Ba2ZnMoO6 in Fm-3m; r2SCAN (remark: doubtful: it includes the strain energy of another functional's geometry); heat of formation: -2.59 eV per atom
Mn<sub>2</sub>GaAl in Pmmm, (110) surface, 13.0-Å-thick slab; PBE; magnetic moment: 1.29 μB per atom
K<sub>10</sub>Au<sub>2</sub>AsP<sub>3</sub> in P3m1; revPBE; conduction-band effective mass: 0.29 m_0
GaAlO<sub>3</sub>, (100) film, ≈12-Å-thick layer with the outermost Al substituted by Sc, indices in the ordered crystal's lattice basis; BLYP; EA: 2.91 eV